Simulation summary

* W3MoS8 (space group Imm2), -2% biaxial strain in the (010) plane: PBE+D3(BJ) maximum distance from Mo to its first-shell neighbors 2.392 Å, out-of-plane strain normal to (010) 0.681 %
* ordered W0.5Mo0.5Te2 (space group Pmmn), uniaxially strained by -0.75% along [001]: rVV10 maximum distance from Mo to its first-shell neighbors 2.765 Å, strain averaged over the two transverse directions 0.156 %
* MoGeSi (space group Cmcm), (010)-plane biaxial strain: -2%: DFT-PBE maximum distance from Mo to its first-shell neighbors 2.782 Å, out-of-plane strain normal to (010) 0.963 %
* MoSeS (space group C2/m), (100)-plane biaxial strain: +2%: r²SCAN+D3(BJ) maximum distance from Mo to its first-shell neighbors 2.544 Å, out-of-plane strain normal to (100) -0.813 %
* W3MoSi8 (space group C2/m), +1.5% biaxial strain in the (001) plane: DFT-PBEsol maximum distance from Mo to its first-shell neighbors 2.643 Å, out-of-plane strain normal to (001) -0.559 %
* NbW3Mo2 intermetallic (space group Amm2), uniaxially strained by +2.25% along [010]: DFT-r2SCAN maximum distance from Mo to its first-shell neighbors 2.801 Å, strain averaged over the two transverse directions -0.628 %
* MoO3, sheet: DFT-PBE (remark: doubtful) maximum distance from Mo to its first-shell neighbors 2.193 Å
* WMo3S4Te4 (space group Pm), (001)-plane biaxial strain: -3%: rev-vdW-DF2 maximum distance from Mo to its first-shell neighbors 2.725 Å, out-of-plane strain normal to (001) 1.510 %